{"compound": "initially bare Al(110), after adsorbing 6.7 Cl per nm²", "system": "removal of one surface atom as AlCl3(g), 0.90 nm² cell", "method": "r2SCAN+rVV10", "remark": "not checked against measurements; an upper bound", "removal energy of the most easily removed site found, with surface species providing any ligands [eV]": 1.73}
{"compound": "Cu(100) slab, initially bare, with Br surface coverage of 3.9 atoms per square nanometre", "system": "removal of one surface atom as Cu(g), 1.01 nm² slab cell", "method": "r2SCAN+rVV10", "remark": "not checked against measurements; an upper bound", "removal energy of the most easily removed site found, with surface species providing any ligands [eV]": 4.58}
{"compound": "Cl-capped Si(100)-(2×1) dimer surface, one Cl per dimer atom, after F substitution of 6.8 Cl per square nanometre", "system": "removal of one surface atom as SiF4(g), 1.18 nm² slab cell", "method": "HSE06//r2SCAN+rVV10", "remark": "not checked against measurements; an upper bound", "removal energy of the most easily removed site found, with surface species providing any ligands [eV]": 4.15}
{"compound": "initially bare Si0.5Ge0.5(100), with buckled dimers (p(2×2)), after adsorbing 3.3 HF per nm²", "system": "removal of one surface atom as SiF(g), 1.23 nm² cell", "method": "r2SCAN+rVV10", "remark": "not checked against measurements; an upper bound; one random arrangement of the alloy", "removal energy of the most easily removed site found, with surface species providing any ligands [eV]": 5.71}